Calculated properties

## h-BN, pressure: 2 GPa
HSE06@PBE results
calculated band gap Eg: 4.50 eV
measured: BN (hexagonal, P63/mmc) at ambient pressure: band gap 6.4 eV (approximate)

## monoclinic Y₃In₃AlGaN₈ (space group Cm), uniaxial strain ∥ [001]: +2.4%
DFT-LDA results
calculated band gap Eg: 1.11 eV

## tetragonal lead zirconium oxide PbZrO₃ (space group P4mm)
HSE06 hybrid DFT results
calculated band gap Eg: 3.25 eV

## tetragonal Mg₃Na₂P₂S (space group P4/mmm), ε_biax = -2.4% in the (001) plane
WC results
calculated band gap Eg: 0.00 eV

## As₄Se₃S₃, two-dimensional crystal, +1% uniaxial strain along the shortest lattice vector
PBE0@PBE results
calculated band gap Eg: 3.19 eV

## cubic AlLaO₃ (space group Pm3̄m), uniaxial strain ∥ [110]: +3%
PBE0@PBE results
calculated band gap Eg: 5.50 eV
measured: unstrained AlLaO3 (amorphous): band gap 5.6 eV

## monoclinic GeSi₂O₆ (space group C2), ε_biax = +0.5% in the (001) plane
mBJ results
calculated band gap Eg: 7.37 eV

## rock-salt LaP, +1.2% shear deformation between [110] and [001]
AM05 results
calculated band gap Eg: 0.00 eV